According to MS2, MoC [P63/mmc] has a heat of formation of 0.17 eV atom⁻¹. When MoC (phase not stated) is measured, the formation enthalpy is -8.368 kJ/mol, or -0.04336 eV/atom (298 K).